At the rev-vdW-DF2//r2SCAN+rVV10 level, the reaction NH3(g) → N(surface) + 3/2 H2(g) on molybdenum (211) surface, bare before adsorption, with 1.0 × 10¹⁴ N atoms/cm² adsorbed (cell area 0.97 nm²) (remark: r2SCAN+rVV10 missed its lab check; r2SCAN+rVV10's magnetism here may be an artefact) shows a mean energy change of the reaction on going from zero to this coverage of -0.62 eV.